Simulation summary

Within BEEF-vdW, B6PAs3Sb2 in No. 156 is found to have a computed widest DOS gap near the Fermi level EF of 0.545 eV and a computed energy separation between the highest filled and lowest empty states of 0.545 eV.

Ag substituting for Cd in CdHg5S6 in P1 (1 in 4) was studied in SCAN+rVV10, where its computed widest DOS gap near the Fermi level EF equals 1.038 eV and its computed energy separation between the highest filled and lowest empty states equals 0.170 eV.

A Sn dopant on an In site (site 3 of 8) in ordered In2S1.5Se1.5 in No. 6 (substitution level 1/16) was studied in HSE06+D3(BJ) (remark: doubtful: this method may have relaxed the cell to another structure than the given one), where its computed widest DOS gap near the Fermi level EF equals 0.641 eV.

BiSF in Pnma was studied in GW (G₀W₀@r2SCAN), where its computed widest DOS gap near the Fermi level EF equals 2.770 eV and its computed energy separation between the highest filled and lowest empty states equals 2.770 eV.

A neutral Zr vacancy in In2MnZr2S6 in C2/m (33-atom cell) was studied in HSE06 (remark: not the ground state), where its computed widest DOS gap near the Fermi level EF equals 0.471 eV, its computed energy separation between the highest filled and lowest empty states equals 0.317 eV, its total magnetization of the cell equals 11 μ_B and its highest spin moment of any atom equals 4.479 μ_B.

A neutral S-on-Ga antisite (site 3 of 3) in In5Ga3Se5S3 in P3m1 (48-atom cell) was studied in r2SCAN, where its computed widest DOS gap near the Fermi level EF equals 0.577 eV and its computed energy separation between the highest filled and lowest empty states equals 0.059 eV.

A Fe dopant on a Co site in Li2CoCrO4 in No. 10 (substitution level 1/8) was studied in HSE06, where its computed widest DOS gap near the Fermi level EF equals 2.967 eV, its computed energy separation between the highest filled and lowest empty states equals 2.967 eV, its total magnetization of the cell equals 5 μ_B and its highest spin moment of any atom equals 4.159 μ_B.

An Al dopant on a Te site (site 3 of 5) in In7Te10 in No. 155 (substitution level 1/20) was studied in GW (G₀W₀@r2SCAN), where its computed widest DOS gap near the Fermi level EF equals 1.142 eV and its computed energy separation between the highest filled and lowest empty states equals 1.142 eV.

Within r2SCAN+D3(BJ)-ATM, Zr substituting for In in CuInTe2 in I-42d (1 in 10) (remark: doubtful) is found to have a computed widest DOS gap near the Fermi level EF of 0.373 eV. Experimentally, undoped CuInTe2 (chalcopyrite, I-42d) has a band gap of 0.95 eV (298 K).

Within HSE06, CuAs3O8 in C2/m (remark: doubtful: it relaxed to a cell whose proportions differ from the given one's by over 8%) is found to have a computed widest DOS gap near the Fermi level EF of 1.587 eV and a computed energy separation between the highest filled and lowest empty states of 1.587 eV.

A neutral Sn-on-Ge antisite in a sheet of Ge2SnF8 (33-atom cell) was studied in HSE06, where its computed widest DOS gap near the Fermi level EF equals 4.931 eV and its computed energy separation between the highest filled and lowest empty states equals 4.931 eV.

ZrSn2S6 in P-31m was studied in HISS, where its computed widest DOS gap near the Fermi level EF equals 1.833 eV and its computed energy separation between the highest filled and lowest empty states equals 1.833 eV.

Within HSE06, stannite Cu2HgSiTe4 in I-42m is found to have a computed widest DOS gap near the Fermi level EF of 0.938 eV and a computed energy separation between the highest filled and lowest empty states of 0.938 eV.

Hf substituting for Y in β-Y2Si2O7 in C2/m (1 in 6) was studied in PBEsol, where its computed widest DOS gap near the Fermi level EF equals 4.469 eV and its computed energy separation between the highest filled and lowest empty states equals 0.000 eV.

Within LDA, a neutral O interstitial in Ga4Al3As7 in C2 (28-atom cell) is found to have a computed widest DOS gap near the Fermi level EF of 0.916 eV and a computed energy separation between the highest filled and lowest empty states of 0.916 eV.

Neutral antisite P on the As sublattice (site 2 of 5) in ordered In0.5Al0.5P0.375As0.625 in No. 8 (32-atom supercell) was studied in HSE06, where its computed widest DOS gap near the Fermi level EF equals 1.704 eV and its computed energy separation between the highest filled and lowest empty states equals 1.704 eV.